First-principles data

CH₃CH(CH₂)CH₃(ads) → CH₃C(CH₂)CH₃(ads) + H(ads) on Al-terminated Al₃Ti(110) by optB88-vdW//rev-vdW-DF2 (remark: not checked against measurements) -> reaction energy (each species adsorbed separately) 0.37 eV
monoclinic HfO₂ [No. 14], N dopant on an O site, 3-coordinate O site, mean O–Hf bond length 2.08 Å, spin-only moments 0 μB (charge +1) and 1 μB (charge 0) by r2SCAN meta-GGA (remark: one charge is never the lowest (negative U); a lower electronic state was found; from an extrapolated curve; such values missed their lab check) -> relaxation energy (charge 0, from the geometry of charge +1) 4.10 eV
BaSi₂ [No. 191], r2SCAN lattice parameters and atomic positions by DFT (PBEsol) (remark: the lattice has imaginary phonons at 295 K in one or more functionals) -> mean Fermi velocity 6.74 ×10⁵ m/s
low-cristobalite SiO₂(101) with 4.9 single silanol groups per square nanometre, reaction O-H* + O-AlCl2* → (O)2AlCl* + HCl (later ligand exchange; following O-H* + AlCl3 → O-AlCl2* + HCl; the grafted Al is bonded to one O and one OH of the surface), surface cell area 1.63 nm² by RPBE//r2SCAN+rVV10 (remark: r2SCAN+rVV10 missed its lab check on barriers; a lower path may exist) -> activation barrier 1.09 eV, reverse barrier (from the adsorbed products) 0.04 eV, overall barrier (largest rise from any state to a later one, desorption included) 1.09 eV
Sc-doped wurtzite GaN with Sc on 41.7% of cation sites, (0001) layer biaxially strained by +2%, one Ga₂₈Sc₂₀N₄₈ quasirandom cell, no configurational averaging by r2SCAN+rVV10 -> density 4.837 g/cm³, effective polar phonon frequency (perpendicular to c) 519 cm-1, effective polar phonon frequency (along c) 412 cm-1
intermediate in the aqueous cleavage of the Si-O bond of Si(C3H7)(OH)2-OSiH3 (a cluster model of a low-k film or a silane's monolayer) by F⁻, 3 further explicit waters, etchant at 1 mol/L, associative path; at this point: adduct by ωB97M-V/SMD//B3LYP-D4 -> Si-O Wiberg bond order (bond to the leaving group) 0.57, intrinsic atomic orbital charge on the central Si 1.79 e, intrinsic atomic orbital charge on the leaving O -1.04 e, Si-F Wiberg bond order (new bond) 0.39
Mg on B's site in free-standing monolayer h-BN by r2SCAN+rVV10 (remark: the conduction band edge is a weakly bound state; such values missed their lab check) -> transition level below conduction band (+1/0) 5.50 eV, transition level below conduction band (0/-1) 3.60 eV
S_Al defect in the topmost plane of the Al-terminated (110) surface of Al₃Ta by rev-vdW-DF2 (remark: this method missed its lab check on pure metals) -> substitution energy (S taken from gaseous H2S minus H2, Al returned to solid Al) -0.33 eV, segregation energy (from the like site 5.3 Å deep, negative if this site is favored) -1.75 eV
CrB-type NbB by r2SCAN meta-GGA (remark: not checked against measurements) -> Fermi surface area summed over both spins 21.4 Å⁻², mean Fermi velocity 7.02 ×10⁵ m/s, density of states at the Fermi level 0.228 states/(eV atom)
the gas-phase reaction Ni(CO)3(NMe3) → Ni(CO)2(NMe3) + CO by PBE0-D3(BJ) (remark: this method missed its lab check) -> bond dissociation enthalpy at 298 K 114.0 kJ/mol, reaction entropy at 298 K and 1 bar 171 J/(mol K)
AlN, C interstitial defect, μ_tot(q = +1) = 1 μB, μ_tot(q = 0) = 2 μB by HSE06 hybrid DFT (remark: the spin is unsure; such energies were too low in their lab check) -> vertical emission energy if radiative (electron capture at charge +1) 1.75 eV, vertical photoionization energy (electron release from charge 0) 3.90 eV, vertical emission energy if radiative (hole capture at charge 0) 1.70 eV, vertical photoionization energy (hole release from charge +1) 3.84 eV
clean Si(111)-2×2 with adatoms, band of the antisymmetric deformation of GeH3 bonded to Si (2 modes per cell) at the reacting site after the step GeH4(g) → GeH3* + H* (at an adatom and the nearest rest atom (bare Si and bare Si)), 1.5 nm² supercell by DFT (PBEsol) (remark: not checked against measurements; the product may have lower forms; rough, from few k-points) -> infrared intensity (per cell, summed over both in-plane directions) 70 km/mol